First-principles data

Task: estimate the result of a collision-limit estimate on r²SCAN-D4//PBE0-D3(BJ) for the gas-phase reaction YCl3(thf) → YCl3 + THF (thf: tetrahydrofuran) (remark: not checked against measurements).
Answer: upper bound on log10(k∞/s⁻¹) at 200 °C 1.5

Task: estimate the result of a collision-limit estimate on ωB97M-V//PBE0-D3(BJ) for the gas-phase reaction Cr(Me-amd)3 → Cr(Me-amd)2 + Me-amd (Me-amd: N,N'-dimethylacetamidinato) (remark: not checked against measurements).
Answer: upper bound on log10(k∞/s⁻¹) at 200 °C -10.3, upper bound on log10(k∞/s⁻¹) at 300 °C -5.0 and upper bound on log10(k∞/s⁻¹) at 400 °C -1.3

Task: estimate the result of a collision-limit estimate on PBE0-D3(BJ) for the gas-phase reaction [LiMe]2 → 2 LiMe (remark: not checked against measurements).
Answer: upper bound on log10(k∞/s⁻¹) at 200 °C -5.3, upper bound on log10(k∞/s⁻¹) at 300 °C -1.6 and upper bound on log10(k∞/s⁻¹) at 400 °C 0.9

Q: What does a collision-limit estimate on r²SCAN-D4//PBE0-D3(BJ) give for the gas-phase reaction TiCpCl3 → TiCpCl2 + Cl (remark: not checked against measurements)?
A: The upper bound on log10(k∞/s⁻¹) at 200 °C is -24.3, the upper bound on log10(k∞/s⁻¹) at 300 °C is -17.1 and the upper bound on log10(k∞/s⁻¹) at 400 °C is -12.1.

Q: What does a collision-limit estimate on ωB97M-V//PBE0-D3(BJ) give for the gas-phase reaction Zr(OMe)3(OiPr) → Zr(OMe)2(OiPr) + OMe (remark: not checked against measurements)?
A: The upper bound on log10(k∞/s⁻¹) at 200 °C is -32.1.

Task: estimate the result of a collision-limit estimate on CCSD(T)//PBE0-D3(BJ) for the gas-phase reaction RhBr2 → RhBr + Br (remark: not checked against measurements; spin-orbit coupling is treated only roughly; the program warned about an electronic state).
Answer: upper bound on log10(k∞/s⁻¹) at 200 °C -11.4, upper bound on log10(k∞/s⁻¹) at 300 °C -6.6 and upper bound on log10(k∞/s⁻¹) at 400 °C -3.1

Q: What does a collision-limit estimate on PBE0-D3(BJ) give for the gas-phase reaction SnCp2 → SnCp + Cp (remark: not checked against measurements)?
A: The upper bound on log10(k∞/s⁻¹) at 200 °C is -10.0, the upper bound on log10(k∞/s⁻¹) at 300 °C is -4.8 and the upper bound on log10(k∞/s⁻¹) at 400 °C is -1.2.

Q: What does a collision-limit estimate on CCSD(T)//PBE0-D3(BJ) give for the gas-phase reaction SiCl3(O2CH) → SiCl3 + O2CH (remark: not checked against measurements; a large T1 diagnostic; the program warned about an electronic state)?
A: The upper bound on log10(k∞/s⁻¹) at 200 °C is -35.6, the upper bound on log10(k∞/s⁻¹) at 300 °C is -26.0 and the upper bound on log10(k∞/s⁻¹) at 400 °C is -19.3.